PBEsol on HSE06 geometries run on monoclinic HfO2 [P21/c], Sn on Hf's site next to Sn on Hf's site, charge +1, spin 1/2, about C1 symmetry, nucleus: O with 1 Sn at 2.17 Å and 2 Hf at 2.18 to 2.24 Å, with the most spin finished: ¹⁷O isotropic hyperfine coupling constant = -17.3 MHz, ¹⁷O dipolar hyperfine coupling T (A∥ = a_iso + 2T) = -64.4 MHz, ¹⁷O nuclear quadrupole coupling e²Qq/h = -5.26 MHz, net spin within the atom's Voronoi cell = 0.440 electrons
rev-vdW-DF2//r2SCAN+rVV10 run on initially bare Si0.5Ge0.5(100), with buckled dimers (p(2×2)), after adsorbing 8.2 Br per nm², removal of one surface atom as GeBr4(g), 1.23 nm² cell (remark: not checked against measurements; a rebuilt layer, which a real surface needn't reach; an upper bound; one random arrangement of the alloy) finished: minimum removal energy over the sites sampled, any ligands coming from the surface = 4.35 eV
rev-vdW-DF2 run on amorphous SiO2 slab bearing 4.1 OH per square nanometer of surface, band of the O-H stretch of hydrogen-bonded OH bonded to Si (one mode per cell) at the reacting site after the step O-H* + (O)2Hf(NEtMe)2* → (O)3Hf(NEtMe)* + HNEtMe (earlier: Hf(NEtMe)4 binds at O-H and loses NEtMe as HNEtMe, then the grafted group loses NEtMe as HNEtMe to another O-H), supercell cross-section 1.5 nm² (remark: not checked against measurements; one small patch, and a learned potential made the glass; the product may have lower forms) finished: infrared band strength per cell for out-of-plane polarisation = 9.4 km/mol
HSE run on 3C-SiC [F-43m], Mn migration by the interstitial mechanism, path: the lowest for long-range travel, charge +1 (remark: a change of spin could lower the barrier; not checked against measurements) finished: lowest principal value of the elastic dipole difference, saddle point minus orientation-averaged ground state (positive = expansive) = -2.8 eV, middle principal value of the elastic dipole difference between the transition state and the orientational average of the ground state, positive for expansion = 9.0 eV, highest principal value of the activation elastic dipole tensor (saddle point minus orientation-averaged ground state, positive for expansion) = 28.3 eV